Simulation summary

At the ωB97M-V/C-PCM//B3LYP-D4 level, the aqueous cleavage of the B-N bond of B(OH)2-NHSiH3 (a cluster model of SiBN) by water (3 further explicit waters, in pure water, associative path) (remark: this method missed its lab check; in ωB97M-V/SMD it lies below a neighboring minimum, so is no barrier from that side) shows a ΔG‡(TS1) vs. separated reactants (B–O formation, 25 °C) of 68.6 kJ mol⁻¹.

According to PBE0-D3(BJ)/SMD//B3LYP-D4, Mo-O scission by HO₂⁻(aq) (no O-O scission in the anion, MoO₃ modeled as the cluster MoO₂(OH)-OMoO₂OH) (3 further explicit waters, etchant at 1 mol/L, a path on which the metal first binds the new group) (remark: this method missed its lab check; the vibrations don't confirm a saddle; includes the metal's uptake of water; the metal may hold too few waters; forms with a further bridge, which can be much lower, were left out) has a ΔG‡(TS1) vs. separated reactants (Mo–O formation, 25 °C) of -78.8 kJ mol⁻¹ and a relative Gibbs energy of TS3 (Mo-O scission, 25 °C, separated reactants = 0) of -59.2 kJ mol⁻¹.

According to ωB97M-V/SMD//B3LYP-D4, F⁻-induced Ge–Si bond scission in the SiGe model cluster Ge(SiH₃)₂(OH)-SiH₃ in water (3 further explicit waters, etchant at 1 mol/L, associative path) (remark: this method missed its lab check; no saddle was found, so a constrained structure stands in for it) has a ΔG‡(TS1) vs. separated reactants (Ge–F formation, 25 °C) of 63.9 kJ mol⁻¹.

At the PBE0-D3(BJ)/SMD//B3LYP-D4 level, the reaction of F⁻ with the Ge(GeH₃)₂(OH)–H cluster model of Ge that breaks the Ge–H bond in water (3 further explicit waters, etchant at 1 mol/L, direct path with no adduct) (remark: this method missed its lab check; no saddle was found, so a constrained structure stands in for it) shows a ΔG‡ of the first step (concerted Ge–F formation and Ge–H cleavage) measured from the separated reactants at 25 °C of 145.3 kJ mol⁻¹.

According to LC-ωPBE-D3(BJ)/SMD//B3LYP-D4, the aqueous cleavage of the Ge-H bond of GeH(GeH3)2-H (a cluster model of germanium) by OH⁻ (3 further explicit waters, etchant at 1 mol/L, direct path with no adduct) (remark: this method missed its lab check; no saddle was found, so a constrained structure stands in for it) has a ΔG‡ of the first step (concerted Ge–O formation and Ge–H cleavage) measured from the separated reactants at 25 °C of 126.7 kJ mol⁻¹.

According to ωB97M-V/SMD//B3LYP-D4, the aqueous cleavage of the Si-N bond of SiH(OH)2-NHSiH3 (a cluster model of silicon nitride) by acid hydrolysis with H3O⁺ (3 further explicit waters, etchant at 1 mol/L, associative path) (remark: this method missed its lab check; the vibrations don't confirm a saddle) has a ΔG‡(TS1) vs. separated reactants (Si–O formation, 25 °C) of 38.1 kJ mol⁻¹.

At the PBE0-D3(BJ)/SMD//B3LYP-D4 level, Ge–Si bond cleavage in GeH₂(SiH₃)-SiH₃ (a cluster model of SiGe) by NH₃ in aqueous solution (3 further explicit waters, etchant at 1 mol/L, direct path with no adduct) (remark: this method missed its lab check; no saddle was found, so a constrained structure stands in for it) shows a ΔG‡ of the first step (concerted Ge–N formation and Ge–Si cleavage) measured from the separated reactants at 25 °C of 168.1 kJ mol⁻¹.

At the r2SCAN-D4/SMD//B3LYP-D4 level, the aqueous cleavage of the Si-O bond of SiH(OH)2-OSiH3 (a cluster model of hydrogen silsesquioxane) by water (helped by H3PO4) (3 further explicit waters, etchant at 1 mol/L, associative path) (remark: this method missed its lab check; in ωB97M-V/SMD it lies below a neighboring minimum, so is no barrier from that side) shows a ΔG‡(TS1) vs. separated reactants (Si–O formation, 25 °C) of 51.8 kJ mol⁻¹, a Gibbs free energy of the second transition state (H transfer) relative to the separated reactants at 25 °C of 65.0 kJ mol⁻¹ and a G(TS3, Si-O breaking + H transfer) − G(separated reactants) at 25 °C of 62.6 kJ mol⁻¹.

At the PBE0-D3(BJ)/SMD//B3LYP-D4 level, the wet-etch step in which aqueous HF₂⁻ cleaves SiHF₂-H at the Si-H bond (3 further explicit waters, etchant at 1 mol/L, associative path) (remark: this method missed its lab check; no saddle was found, so a constrained structure stands in for it; in ωB97M-V/SMD it lies below a neighboring minimum, so is no barrier from that side) shows a ΔG‡(TS1) vs. separated reactants (Si–F formation, 25 °C) of 26.8 kJ mol⁻¹.

At the PBE0-D3(BJ)/SMD//B3LYP-D4 level, the aqueous cleavage of the Ge-Si bond of Ge(SiH3)(OH)2-SiH3 (a cluster model of SiGe) by water (3 further explicit waters, in pure water, associative path) (remark: this method missed its lab check; in ωB97M-V/SMD it lies below a neighboring minimum, so is no barrier from that side) shows a free energy of TS1 with respect to the isolated reactants at 25 °C (Ge–O formation with 2 H transfers) of 90.7 kJ mol⁻¹ and a free energy at 25 °C of the third activated complex (2 hydrogen transfers) with the separated reactants taken as zero of 137.0 kJ mol⁻¹.

According to DLPNO-CCSD(T)/CBS//B3LYP-D4 plus ωB97M-V/SMD solvation, the aqueous cleavage of the Si-F bond of Si(SiH3)3-F (a cluster model of silicon after a halogen's etch) by OH⁻ (3 further explicit waters, etchant at 1 mol/L, associative path) (remark: this method missed its lab check; in ωB97M-V/SMD it lies below a neighboring minimum, so is no barrier from that side) has a G(TS1) − G(separated reactants) for Si–O bond formation with H transfer at 25 °C of 26.9 kJ mol⁻¹.

At the ωB97M-V/SMD//B3LYP-D4 level, acid hydrolysis of the Si–N bond in the SiCN cluster model Si(OH)₃-NHSi(CH₃)₃ by aqueous H₃O⁺ (3 further explicit waters, etchant at 1 mol/L, associative path) (remark: this method missed its lab check; the vibrations don't confirm a saddle) shows a ΔG‡(TS1) vs. separated reactants (Si–O formation, 25 °C) of 21.4 kJ mol⁻¹.

According to LC-ωPBE-D3(BJ)/SMD//B3LYP-D4, Si–O bond cleavage in Si(OSiH₃)₂(OH)-OSiH₃ (a cluster model of SiO₂) by H₃PO₄ in aqueous solution (3 further explicit waters, etchant at 1 mol/L, associative path) (remark: this method missed its lab check; in ωB97M-V/SMD it lies below a neighboring minimum, so is no barrier from that side) has a free energy of TS1 with respect to the isolated reactants at 25 °C (Si–O formation with 2 H transfers) of 66.8 kJ mol⁻¹.

According to ωB97M-V/SMD//B3LYP-D4, hydrolysis of the Si–Ge bond in the SiGe cluster model SiH(OH)₂-GeH₃ by H2O in aqueous solution (3 further explicit waters, in pure water, associative path) (remark: this method missed its lab check; in ωB97M-V/SMD it lies below a neighboring minimum, so is no barrier from that side) has a ΔG‡(TS1) vs. separated reactants (Si–O formation, 25 °C) of 51.6 kJ mol⁻¹, a Gibbs free energy change at 25 °C from the isolated reactants to the third transition state (transfer of hydrogen) of 63.3 kJ mol⁻¹ and a Gibbs free energy of the fourth transition state (H transfer) relative to the separated reactants at 25 °C of 42.1 kJ mol⁻¹.

According to PBE0-D3(BJ)/SMD//B3LYP-D4, F⁻-induced Si–O bond scission in the SiO₂ model cluster Si(OSiH₃)₃-OSiH₃ in water (3 further explicit waters, etchant at 1 mol/L, associative path) (remark: this method missed its lab check; in ωB97M-V/SMD it lies below a neighboring minimum, so is no barrier from that side) has a ΔG‡(TS1) vs. separated reactants (Si–F formation, 25 °C) of 57.9 kJ mol⁻¹.

According to DLPNO-CCSD(T)/CBS//B3LYP-D4 plus ωB97M-V/SMD solvation, OH⁻-induced Si–Si cleavage of SiF₃-SiH₃ in water (cluster model for Si) (3 further explicit waters, etchant at 1 mol/L, associative path) (remark: this method missed its lab check; no saddle was found, so a constrained structure stands in for it) has a ΔG‡(TS1) vs. separated reactants (Si–O formation, 25 °C) of 45.8 kJ mol⁻¹.

At the PBE0-D3(BJ)/SMD//B3LYP-D4 level, In–As bond cleavage in In(OH)₂(H₂O)-AsH₂ (a cluster model of InAs) by H₂SO₄ in aqueous solution (3 further explicit waters, etchant at 1 mol/L, its parts already together, a path on which the metal first binds the new group) (remark: this method missed its lab check; a structure keeps a stray imaginary mode; includes the metal's uptake of water; the metal may hold too few waters) shows a ΔG‡(TS1) vs. separated reactants (In–O formation, 25 °C) of -57.4 kJ mol⁻¹.

According to r2SCAN-D4/SMD//B3LYP-D4, P–O bond cleavage in PO(OH)₂-OPO(OH)₂ (phosphosilicate glass model cluster) via acidic hydrolysis with aqueous H₃O⁺ (3 further explicit waters, etchant at 1 mol/L, associative path) (remark: this method missed its lab check; in ωB97M-V/SMD it lies below a neighboring minimum, so is no barrier from that side; probably too high, as the hydronium must stay beside the bond) has a G(TS1) − G(separated reactants) for P–O bond formation with H transfer at 25 °C of 67.7 kJ mol⁻¹.

According to r2SCAN-D4/SMD//B3LYP-D4, the aqueous cleavage of the Si-Br bond of Si(SiH3)3-Br (a cluster model of silicon after a halogen's etch) by HO2⁻ (keeping its O-O bond) (3 further explicit waters, etchant at 1 mol/L, associative path) (remark: this method missed its lab check; no saddle was found, so a constrained structure stands in for it; in ωB97M-V/SMD it lies below a neighboring minimum, so is no barrier from that side) has a ΔG‡(TS1) vs. separated reactants (Si–O formation, 25 °C) of 24.8 kJ mol⁻¹.

According to LC-ωPBE-D3(BJ)/SMD//B3LYP-D4, NH₃-mediated Si–O bond hydrolysis in SiF₃–OSiH₃ (SiO₂ cluster model) in water (3 further explicit waters, etchant at 1 mol/L, associative path) (remark: this method missed its lab check; no saddle was found, so a constrained structure stands in for it; in ωB97M-V/SMD it lies below a neighboring minimum, so is no barrier from that side) has a ΔG‡(TS1) vs. separated reactants (Si–O formation, 25 °C) of 30.9 kJ mol⁻¹.

According to ωB97M-V/C-PCM//B3LYP-D4, NH₄⁺-assisted cleavage by F⁻ of the Si–Ge bond in a SiH₂(GeH₃)-GeH₃ cluster representing SiGe in water (3 further explicit waters, etchant at 1 mol/L, its parts already together, direct path with no adduct) (remark: this method missed its lab check; no saddle was found, so a constrained structure stands in for it) has a ΔG‡ of the first step (concerted Si–F formation and Si–Ge cleavage) measured from the separated reactants at 25 °C of 99.3 kJ mol⁻¹ and a ΔG‡(TS2) with respect to the separated reactants for Si–O bond formation at 25 °C of 75.0 kJ mol⁻¹.

According to PBE0-D3(BJ)/SMD//B3LYP-D4, the hydrolysis of the Si–C bond in Si(OH)₃-CH(SiH₃)₂ (a cluster model of SiC or SiCO) by water in aqueous solution (3 further explicit waters, in pure water, associative path) (remark: this method missed its lab check; in ωB97M-V/SMD it lies below a neighboring minimum, so is no barrier from that side) has a free energy of TS1 with respect to the isolated reactants at 25 °C (Si–O formation with 2 H transfers) of 92.5 kJ mol⁻¹.

According to ωB97M-V/C-PCM//B3LYP-D4, the aqueous cleavage of the Si-O bond of Si(OH)2-O in the ring Si(OH)2O(SiH2O)3 (a cluster model of SiO2) by water (helped by H3PO4) (3 further explicit waters, etchant at 1 mol/L, associative path) (remark: this method missed its lab check; in ωB97M-V/SMD it lies below a neighboring minimum, so is no barrier from that side) has a G(TS1) − G(separated reactants) for Si–O bond formation with H transfer at 25 °C of 79.5 kJ mol⁻¹ and a Gibbs free energy of the second transition state (H transfer) relative to the separated reactants at 25 °C of 88.8 kJ mol⁻¹.

According to DLPNO-CCSD(T)/CBS//B3LYP-D4 plus ωB97M-V/SMD solvation, Si-O scission by F⁻ (aqueous, HSQ cluster model SiH₃-OSiH₃) (3 further explicit waters, etchant at 1 mol/L, associative path) (remark: this method missed its lab check; no saddle was found, so a constrained structure stands in for it) has a ΔG‡(TS1) vs. separated reactants (Si–F formation, 25 °C) of 58.8 kJ mol⁻¹ and a free energy of the second transition state (Si–O bond breaking) relative to the isolated reactants at 25 °C of 69.0 kJ mol⁻¹.

According to ωB97M-V/C-PCM//B3LYP-D4, the reaction in which H₂O₂ oxidizes the Si-Si bond of the silicon model cluster Si(OH)₃-SiH₃ in water (2 further explicit waters, etchant at 1 mol/L, multistep oxidation) (remark: this method missed its lab check; in ωB97M-V/SMD it lies below a neighboring minimum, so is no barrier from that side) has a free energy of TS1 with respect to the isolated reactants at 25 °C (Si–O formation with 2 H transfers) of 86.9 kJ mol⁻¹ and a Gibbs free energy of the second transition state (H transfer) relative to the separated reactants at 25 °C of 87.3 kJ mol⁻¹.

According to PBE0-D3(BJ)/SMD//B3LYP-D4, the aqueous cleavage of the Si-O bond of SiH3-OSiH3 (a cluster model of hydrogen silsesquioxane) by HF with H3O⁺ (3 further explicit waters, etchant at 1 mol/L, its parts already together, associative path) (remark: this method missed its lab check; in ωB97M-V/SMD it lies below a neighboring minimum, so is no barrier from that side) has a free energy of TS1 with respect to the isolated reactants at 25 °C (Si–F formation with 2 H transfers) of 54.4 kJ mol⁻¹ and a Gibbs free energy of the second transition state (H transfer) relative to the separated reactants at 25 °C of 49.6 kJ mol⁻¹.

According to r2SCAN-D4/SMD//B3LYP-D4, the aqueous cleavage of the Si-H bond of Si(OH)F2-H by HF2⁻ (3 further explicit waters, etchant at 1 mol/L, associative path) (remark: this method missed its lab check; in ωB97M-V/SMD it lies below a neighboring minimum, so is no barrier from that side) has a ΔG‡(TS1) vs. separated reactants (Si–F formation, 25 °C) of 10.4 kJ mol⁻¹.

At the r2SCAN-D4/SMD//B3LYP-D4 level, Ge-H bond cleavage in Ge(SiH₃)F₂-H (SiGe cluster model) by aqueous OH⁻ (3 further explicit waters, etchant at 1 mol/L, associative path) (remark: this method missed its lab check; no saddle was found, so a constrained structure stands in for it) shows a G(TS1) − G(separated reactants) for Ge–O bond formation with H transfer at 25 °C of 31.1 kJ mol⁻¹ and a free energy of the second transition state (Ge–H bond breaking) relative to the isolated reactants at 25 °C of 70.1 kJ mol⁻¹.

According to DLPNO-CCSD(T)/CBS//B3LYP-D4 plus ωB97M-V/SMD solvation, the aqueous cleavage of the Si-O bond of SiF2-O in the ring SiF2O(SiH2O)2 (a cluster model of strained SiO2) by F⁻ (3 further explicit waters, etchant at 1 mol/L, associative path) (remark: this method missed its lab check; in ωB97M-V/SMD it lies below a neighboring minimum, so is no barrier from that side) has a ΔG‡(TS1) vs. separated reactants (Si–F formation, 25 °C) of 16.0 kJ mol⁻¹.

At the LC-ωPBE-D3(BJ)/SMD//B3LYP-D4 level, the Ti(OH)₃-NHTi(OH)₃ + HBr reaction in water (Ti–N cleavage, cluster model of an oxidized Ti nitride surface) (3 further explicit waters, etchant at 1 mol/L, its parts already together, a path on which the metal first binds the new group) (remark: this method missed its lab check; the vibrations don't confirm a saddle; includes the metal's uptake of water; the metal may hold too few waters; forms with a further bridge, which can be much lower, were left out) shows a ΔG‡(TS1) vs. separated reactants (Ti–Br formation, 25 °C) of -28.1 kJ mol⁻¹.

According to ωB97M-V/SMD//B3LYP-D4, the aqueous oxidation of the Ge-Ge bond of Ge(GeH3)(OH)2-GeH3 (a cluster model of germanium) by peracetic acid with HF (3 further explicit waters, etchant at 1 mol/L, its parts already together, multistep oxidation) (remark: this method missed its lab check; no saddle was found, so a constrained structure stands in for it) has a ΔG‡(TS1) vs. separated reactants (Ge–O formation, 25 °C) of 55.3 kJ mol⁻¹.

At the ωB97M-V/SMD//B3LYP-D4 level, the Si–H oxidation reaction between SiH₂F-H and H₂O₂ in water (3 further explicit waters, etchant at 1 mol/L, multistep oxidation) (remark: this method missed its lab check; no saddle was found, so a constrained structure stands in for it; in ωB97M-V/SMD it lies below a neighboring minimum, so is no barrier from that side) shows a ΔG‡(TS1) vs. separated reactants (Si–O formation, 25 °C) of 22.1 kJ mol⁻¹.